Computed values

IrO2 (Pa-3, cubic)
functional: LDA
formation energy: -1.10 eV per atom
measured: IrO2 (tetragonal, P42/mnm): formation enthalpy -242 kJ/mol

AlGaInP3 (Imm2, orthorhombic)
functional: GGA-PBE
formation energy: -0.44 eV per atom

S5SeZn6 (P3m1, trigonal)
functional: GGA-PBE
formation energy: -0.80 eV per atom

ORbSeTi (Pmm2, orthorhombic)
functional: GGA-PBEsol
formation energy: -1.54 eV per atom

SrLa2HfO6 (P21/c)
functional: MACE-MPA-0 (machine-learned potential)
formation energy: -3.52 eV per atom

O4SiSn (P2_1, monoclinic)
functional: GGA-PBE
remark: doubtful: it includes the strain energy of another functional's geometry
formation energy: -1.90 eV per atom

La2O6PbSn (P4/mmm, tetragonal)
functional: MACE-MPA-0 (machine-learned potential)
formation energy: -1.99 eV per atom

HfZr3AlN3 (P-6m2)
functional: r²SCAN
formation energy: -1.63 eV per atom

In2SeTe (R3m, rhombohedral)
functional: PET-OMat-S+D3(BJ) (machine-learned potential)
formation energy: -0.37 eV per atom

Al2MnNi3 (P4/mmm, tetragonal)
functional: PET-OMat-S (machine-learned potential)
formation energy: -0.46 eV per atom

AlAs2CuPb (Pmmm, orthorhombic)
functional: GGA-PBE
formation energy: 0.18 eV per atom

HfO8Ti3 (C2/m, monoclinic)
functional: PBE+rVV10L
remark: doubtful: it includes the strain energy of another functional's geometry
formation energy: -3.22 eV per atom

Pb4Se7Sn3 (R-3m, rhombohedral), ordered R-3m structure with 14% unlike-atom pairs
functional: LDA
formation energy: -0.49 eV per atom

IrRu2Co (P-6m2)
functional: LAK
remark: doubtful: it includes the strain energy of another functional's geometry
formation energy: 0.13 eV per atom

AuLiS (P6_3/mmc, hexagonal)
functional: BLYP
formation energy: -0.58 eV per atom

AlIn5Sb6 (P-4m2, tetragonal)
functional: GGA-PBEsol
formation energy: -0.07 eV per atom